Computed values

According to r²SCAN, intermetallic Hf2MoGa in No. 123 has a G-modulus of 63.6 GPa, an elastic modulus (E) of 166 GPa, a Poisson's ratio of 0.30, a crystallographic density Dx of 11.9 g/cm3, a bulk modulus of 141 GPa and a universal anisotropy index A^U of 0.03.
At the r2SCAN+rVV10 level, GeVSe3 in No. 2 shows an electron effective mass along a direction 17° from the reciprocal axis c* of 2.4 mₑ, an effective electron mass at 15° to the a direction of 20 mₑ and an electron effective mass me* (26° off the b-axis) of 26 mₑ.
At the r2SCAN+U level, the calcium manganese oxide Ca2Mn9O13 in No. 2 shows a logarithmic derivative of the magnetic moment with respect to volume of 0.13 and a bulk modulus of 124 GPa.
According to r²SCAN, the cesium thallium lead fluoride Cs4TlPb3F12 in No. 229 has a σ_abs/V for a small spherical nanoparticle in water at λ = 400–700 nm of 0.94 μm²/μm³ and a σ_abs/V for a small spherical nanoparticle in water at λ = 700–1350 nm of 6.2 μm²/μm³.
At the r2SCAN+rVV10 shifted to the HSE06 gap level, the thallium zinc indium chloride TlZnInCl4 in No. 11 shows a long-wavelength limit of the optical refractive index n∞ of 2.01, an optical dielectric constant of 4.04, a refractive index at 589 nm of 2.08, an optical anisotropy Δn in the long-wavelength limit of 0.067, a birefringence at 589 nm of 0.076 and a V-number of 19.
According to r2SCAN+rVV10, KHgOCl in No. 51 has an occupation n_3p per K atom of 6.0, a band center ε_3p − E_VBM of occupied K states of -11.65 eV, an occupation n_5d per Hg atom of 9.7, a band center ε_5d − E_VBM of occupied Hg states of -5.26 eV, an occupation n_2p per O atom of 5.1 and a band center ε_2p − E_VBM of occupied O states of -1.99 eV.
At the r2SCAN+rVV10 level, Y4Bi2Sb in I-42d shows an orbital-resolved DOS at EF for Y 4d (eV⁻¹ per Y atom) of 0.63, an orbital-resolved DOS at EF for Bi 6s (eV⁻¹ per Bi atom) of 0.005, an orbital-resolved DOS at EF for Bi 6p (eV⁻¹ per Bi atom) of 0.057, an orbital-resolved DOS at EF for Sb 5s (eV⁻¹ per Sb atom) of 0.005 and an orbital-resolved DOS at EF for Sb 5p (eV⁻¹ per Sb atom) of 0.054.
According to r²SCAN, SrSnO3 in R-3 has a B/G of 2.49, a longitudinal sound velocity of 5.75 km/s, a transverse speed of sound of 2.94 km/s, an average sound velocity of 3.30 km/s, a Debye temperature of 401 K and a lower limit of lattice thermal conductivity of 1.1 W m-1 K-1.